Calculated properties

- Ba<sub>2</sub>Cu<sub>2</sub>HfSe<sub>5</sub> (C2/m, monoclinic): r²SCAN+rVV10 calculated density 6.58 g/cc, energy above the convex hull of competing phases -6 meV per atom, cohesive energy E<sub>c</sub> 4.80 eV per atom
- C54 TiGe2 (Fddd): r2SCAN calculated density 6.76 g/cc, cohesive energy E<sub>c</sub> 4.54 eV per atom, Fermi-level density of states 0.33 per eV per atom; vs lab value: density = 6.69 g/cm³ (TiSi2 type, X-ray)